1. O vacancy in the vicinity of the a-InGaZn4O7/a-Al2O3 interface, 2.6 Å into the amorphous InGaZn4O7 from interface 2, total charge +2, reaction: H in the O vacancy + H on a nearby anion → the vacancy + H2: DFT (r2SCAN) (remark: one path at one site in one model; not checked against measurements) reverse barrier 0.43 eV
2. otherwise clean Si (001)-2×1 surface with −3.0% in-plane lattice strain, reaction SiH2* → SiH* + H* (decomposition of an adsorbed fragment; the group's H moves to a surface Si atom that is bonded to its site) bridging neighbouring atoms of two dimers in one row (Si and Si), lateral cell area of 2.22 nm²: rev-vdW-DF2//r²SCAN+rVV10 (remark: r2SCAN+rVV10 missed its lab check on barriers; a spin crossing wasn't calculated; a state with two lone dangling bonds may have a lower, spin-polarized form; its electronic state is in doubt) reverse barrier 0.64 eV
3. Si(001)/Si4O5N2 interface, Si dangling bond (backed by three Si, a centre of the Pb family) near the interface, 0.9 Å into the Si from interface 1, total charge 0, reaction: Si• + HF → Si-F + H: hybrid DFT (HSE06) (remark: one path at one site in one model; a route with other bond changes is lower; the released atom ends up bonded, not free; an end point may not be fully relaxed; more than one step, with one saddle converged; not checked against measurements) reverse barrier 1.30 eV
4. α-cristobalite SiO2(101) with 4.9 single silanols per nm², reaction O-Hf(NEtMe)3* → O-Hf(NEtMe)(NMeCHMe)* + HNEtMe (hydrogen transfer between ligands; following O-H* + Hf(NEtMe)4 → O-Hf(NEtMe)3* + HNEtMe; the grafted Hf is bonded to one O and one OH of the surface), 1.63 nm² cell: RPBE//r²SCAN+rVV10 (remark: not checked against measurements; other bonds change too) reverse barrier (from the adsorbed products) 0.66 eV, overall barrier (largest rise from any state to a later one, desorption included) 1.52 eV
5. O vacancy close to the GaN(0001)/Al2O3 interface, 0.8 Å into the amorphous Al2O3 from interface 1, the Ga face, (0001), of GaN against Al2O3, total charge +1, reaction: H in the O vacancy → the vacancy + H on a nearby anion: HISS (remark: one path at one site in one model; the products have a lower arrangement; not checked against measurements) reverse barrier 0.81 eV, reaction energy (final less initial state) 1.78 eV
6. Si dangling bond back-bonded to one Ge, one O and one Si near the interface of HfO2/SiO2 on Si0.75Ge0.25(001) pseudomorphically strained to Si, 0.6 Å into the Si0.75Ge0.25 from interface 1, the upper (001) face of Si0.75Ge0.25 against SiO2, total charge 0, reaction: Si• + H2S → Si-SH + H: LC-ωPBE (remark: one path at one site in one model; the released atom ends up bonded, not free; an end point may not be fully relaxed; more than one step, with one saddle converged; the path dips below its end; not checked against measurements) reverse barrier 0.37 eV
7. a Si dangling bond (backed by two Si and one O) near the interface of HfO2/SiO2 on Si(001), 0.5 Å into the Si from interface 4, the lower (001) face of Si against SiO2, total charge 0, reaction: Si-H + H2S → Si-SH + H2: hybrid DFT (HSE06) (remark: one path at one site in one model; the products have a lower arrangement; not checked against measurements) reverse barrier 1.14 eV, reaction energy (final less initial state) 0.53 eV
8. defect-free O site near the all-amorphous interface of SiO2 on InGaZnO4, 1.5 Å into the amorphous SiO2 from interface 2, total charge +1, reaction: among the atoms of O-H, a step that breaks Ga-O, Zn-O, Zn-O and O-H and forms Ga-O and O-H: HISS (remark: one path at one site in one model; a more direct path may be much lower; an end point may not be fully relaxed; more than one step, with one saddle converged; not checked against measurements) reverse barrier 1.09 eV
9. O vacancy in the vicinity of the a-In2O3/a-HfO2 interface, 0.5 Å into the amorphous In2O3 from interface 2, total charge 0, reaction: the O vacancy + H2 → 2 H on its cations: hybrid DFT (HSE06) (remark: one path at one site in one model; may include a change elsewhere in the stack; not checked against measurements) reverse barrier 0.48 eV
10. SiO2 on Si0.75Ge0.25(001) strained to Si, Si dangling bond (backed by two Si and one Ge, a model of the Pb1 centre) near the interface, 1.0 Å into the Si0.75Ge0.25 from interface 1, total charge +1, reaction: Si-H → bare Si + H in a nearby bond: HISS (remark: one path at one site in one model; the same calculation in HSE06 missed its lab check) reverse barrier 0.71 eV
11. bare GaN(10-10), etch step *GaCl + Cl2(g) → *GaCl-Cl + Cl (on 1 N) (Cl2 splitting its Cl-Cl bond; once the site has reacted with 1 Cl2), 0.99 nm² cell: rev-vdW-DF2//r²SCAN+rVV10 (remark: not checked against measurements; a barrierless path may exist; a higher saddle may lie on the way; a lower path may exist; other bonds change too; the product is barely a minimum; the product isn't quite the equation's; the saddle covers only a later part of the step; the saddle covers only part of the step) reverse barrier 0.01 eV
12. amorphous Si2N2O with 1.7 NH2, 3.4 OH and 3.4 NH per nm², etch step (*NH)2(*O)Si(OH) + HF(g) → (*NH)2SiF(OH) + *OH (HF breaking the Si-O back bond, with a neighbouring group of the surface as the proton's relay), at the Si that starts bonded to O at 1.62, O at 1.66, N at 1.70 and N at 1.73 Å, whose 1.66 Å bond breaks, 1.18 nm² cell: r²SCAN+rVV10 (remark: this method missed its lab check on barriers; a higher saddle may lie on the way; its edge-sharing tetrahedra may be unusually reactive; one patch of a glass that a learned potential made; one site of one small amorphous model; the saddle covers only a later part of the step; the saddle covers only part of the step; the surface is metastable, as it has a lower form) reverse barrier 2.25 eV
13. Co(0001) with 4.8 Br per nm² on its terrace, etch step *CoBr + *Br → CoBr2(g) (the Co is an adatom, and takes Br from the terrace), 0.84 nm² cell: RPBE//r²SCAN+rVV10 (remark: not checked against measurements; the product is barely a minimum) reverse barrier (from the adsorbed products) -0.01 eV
14. a C dangling bond (backed by three Si) near the interface of SiO2 on the polar faces of 4H-SiC, 0.8 Å into the 4H-SiC from interface 2, the C face, (000-1), of 4H-SiC against SiO2, total charge 0, reaction: C-F + H2O → C-OH + HF: hybrid DFT (HSE06) (remark: one path at one site in one model; not checked against measurements) reverse barrier 3.88 eV
15. β-Si3N4(10-10) with 4.5 NH2 and 4.5 NH per nm², etch step (*N)3Si(NH2) + HF(g) → (*N)3SiF + NH3(g) (HF replacing NH2), 1.32 nm² cell: HSE06-D3(BJ)//r²SCAN+rVV10 (remark: r2SCAN+rVV10 missed its lab check on barriers; a higher saddle may lie on the way; the saddle covers only a later part of the step; the saddle covers only part of the step) reverse barrier (from the adsorbed products) 1.71 eV
16. Ga3≡As• dangling bond near the HfO2/GaAs(110) interface, 1.2 Å into the GaAs from interface 2, the lower (110) face of GaAs against HfO2, total charge +1, reaction: As-H + H in a bond of the channel → bare As + H2: hybrid DFT (HSE06) (remark: one path at one site in one model; the bonds that change differ from those named; the end was held apart, and is no minimum; the H2 is bound to the site; a doubtful saddle; no saddle lies above both ends; the products have a lower arrangement; a lower spin state wasn't relaxed; not checked against measurements) reverse barrier 0.00 eV
17. O vacancy in the vicinity of the a-In3GaZn2O8/a-Al2O3 interface, 2.6 Å into the amorphous In3GaZn2O8 from interface 1, total charge +1, reaction: H in the O vacancy → the vacancy + H on a nearby anion: DFT (r2SCAN) (remark: one path at one site in one model; an end point may not be fully relaxed; may include a change elsewhere in the stack; more than one step, with one saddle converged; the path dips below its end; the products have a lower arrangement; not checked against measurements) reverse barrier 1.13 eV
18. regular O atom near the interface of amorphous Al2O3 on β-Ga2O3(-201), 2.6 Å into the amorphous Al2O3 from interface 2, total charge +1, reaction: O-H → H on another O, sought towards the channel's middle: DFT (r2SCAN) (remark: one path at one site in one model; the products have a lower arrangement; not checked against measurements) reverse barrier 0.71 eV, reaction energy (final less initial state) -0.49 eV
19. bare a-HfO2, etch step *HfBr3 + HBr(g) → *HfBr3-Br + H (on 1 O) (HBr splitting its H-Br bond; once the site has reacted with 3 HBr), A = 1.19 nm² per surface cell: HSE06-D3(BJ)//r²SCAN+rVV10 (remark: not checked against measurements; a higher saddle may lie on the way; a lower path may exist; a surface atom is also pulled from its site; one patch of a glass that a learned potential made; other bonds change too; the product isn't quite the equation's; the saddle covers only a later part of the step; the saddle covers only part of the step; the saddle may be that of another motion) reverse barrier 0.82 eV
20. O vacancy near the interface of monoclinic HfO2 with its (001) face on amorphous SiO2, 2.2 Å into the amorphous SiO2 from interface 1, total charge +1, reaction: among the atoms of Si-H-Si, a step that breaks Hf-O, Hf-O, Si-O, Si-O and Si-H and forms Si-Si and O-H: HISS (remark: one path at one site in one model; a more direct path may be much lower; may include a change elsewhere in the stack; the products have a lower arrangement; not checked against measurements) reverse barrier 1.40 eV
21. Al2O3(0001) (α phase, bare surface), etch step *Al + *OH + HF(g) → *Al-F + H2O(g) (HF turning OH into H2O; once the site has reacted with 1 HF), A = 1.37 nm² per surface cell: HSE06-D3(BJ)//r²SCAN+rVV10 (remark: not checked against measurements; a barrierless path may exist; a higher saddle may lie on the way; a lower path may exist; a surface atom is also pulled from its site; the saddle covers only a later part of the step; the saddle covers only part of the step) reverse barrier (from the adsorbed products) 0.86 eV
22. Ge(111), with one Cl on each top Ge atom, etch step (*Ge)2GeCl2 + HCl(g) → (*Ge)GeCl3 + *GeH (HCl breaking the Ge-Ge back bond; once the site has reacted with 1 HCl), 1.25 nm² cell: RPBE//r²SCAN+rVV10 (remark: r2SCAN+rVV10 missed its lab check on barriers; a barrierless path may exist; a higher saddle may lie on the way; includes the strain of a crowded layer; other bonds change too; the product isn't quite the equation's; the saddle covers only a later part of the step; the saddle covers only part of the step) reverse barrier 1.52 eV
23. hydroxylated β-Ga2O3 substrate, (010) face, OH site density 5.8 nm^-2 (terminal) and 5.8 nm^-2 (bridging), reaction O-H* + InMe2(dmp) → O-InMe(dmp)* + CH4 (first ligand exchange; dmp = 3-dimethylaminopropyl), lateral cell area of 1.37 nm²: r²SCAN+rVV10 (remark: this method missed its lab check on barriers; a higher saddle may lie on the way; a lower path may exist; other bonds change too) reverse barrier (from the adsorbed products) 1.73 eV
24. hydrogen-passivated Si0.5Ge0.5(100)-2×1 surface with a single H bonded to every dimer atom, etch step (*Si)Si(OH)3 + H2O(g) + H2O(g) → *SiH + H2O(g) + Si(OH)4(g) (H2O breaking the last Si-Si back bond, with a second H2O as the proton's relay; once the site has reacted with 2 H2O), initial-state bond distances at the Si site: 1.63, 1.64 and 1.65 Å to O, 2.36 Å to another Si, with the 2.36 Å bond breaking, surface cell of 1.22 nm²: RPBE//r²SCAN+rVV10 (remark: r2SCAN+rVV10 missed its lab check on barriers; may include the relief of strain in an etched pit; one random arrangement of the alloy) reverse barrier (from the adsorbed products) 2.07 eV
25. ordinary bond between two Si atoms near the SiO2/Si(001) boundary in model 3, 1.6 Å into the Si from interface 1, total charge 0, reaction: Si-Si + H2 → Si-H + H-Si: HISS (remark: one path at one site in one model; not checked against measurements) reverse barrier 1.93 eV
26. otherwise hydrogen-covered silicon (001)-(2×1) surface, reaction Ge2H6(g) → GeH3* + GeH3* (dissociative adsorption; GeH3 goes to the Si atom and GeH3 to the As atom) at the two atoms of one dimer (bare Si and bare As), lateral cell area of 2.36 nm²: HSE06-D3(BJ)//r²SCAN+rVV10 (remark: r2SCAN+rVV10 missed its lab check on barriers; its electronic state is in doubt) reverse barrier 0.84 eV